DFT results

At the WC level, ordered Ta0.75Nb0.25C (C2/m) (+0.8% uniaxial strain along [010]) shows a near-Fermi-level density of states (DOS, window half-width ≈ 0.2 eV) of 0.341 states/eV per atom.

At the RPBE level, Ti2WMoSi4 (Pm) (+3% biaxial strain in the (001) plane) shows a near-Fermi-level density of states (DOS, window half-width ≈ 0.2 eV) of 0.440 states/eV per atom.

According to DFT-PBEsol, CaMgHfGe2 (Cmmm) (+2% biaxial strain in the (001) plane, other dimensions held) has a near-Fermi-level density of states (DOS, window half-width ≈ 0.2 eV) of 0.313 states/eV per atom, a total energy per atom referenced to zero strain of 8.654 meV atom⁻¹ and an average in-plane normal stress (+ tensile, − compressive) of 3.309 GPa.

According to DFT-PBE, NbSiC2 (P3m1) has a near-Fermi-level density of states (DOS, window half-width ≈ 0.2 eV) of 0.250 states/eV per atom.